Computed values

PBEsol run on Ti3Ir2ZnC (Fd-3m) finished: V/N = 13.3 Å³/atom
r2SCAN run on Cs6ZnTl6Ge6 (Pa-3), (100) surface plane finished: surface energy σ = 0.14 J m⁻²
phonons alone in PBEsol, at 300 K run on LiPdGa2 (Fm-3m) finished: electron mean free path at 300 K = 11.7 nm
r2SCAN+rVV10 run on MgTiCl6 (P-31m) finished: theoretical density = 2.39 g cm⁻³, ΔE vs. competing phases = 71 meV per atom, atomization energy per atom = 3.78 eV atom⁻¹
r2SCAN+U run on Y5V2O12 (P-1) finished: total magnetic moment per atom = 0.00 Bohr magnetons per atom
r2SCAN run on TiTaOs4AlSi (P4/mmm), temperature: 300 (remark: without scattering by electrons) finished: κL along the highest-κ direction at 300 K (r2SCAN, BTE) = 19.07 W/m·K, Tr(κL)/3 of the isotopically pure material at 300 K (BTE, r2SCAN functional) = 19.16 W/m·K, lattice thermal conductivity along the a axis at 300 K from the Boltzmann transport equation with r2SCAN = 19.07 W/m·K, phonon thermal conductivity along b at 300 K from r²SCAN Boltzmann transport calculations = 19.07 W/m·K, κL along c at 300 K (r2SCAN-BTE) = 17.74 W/m·K
r2SCAN+U run on tungstia (WO3) (Cc) finished: static relative permittivity = 50.1 [measured: WO3 (P21/c): static permittivity = 300]
r2SCAN run on ScTiSbO6 (P312) finished: total magnetic moment per atom = 0.00 Bohr magnetons per atom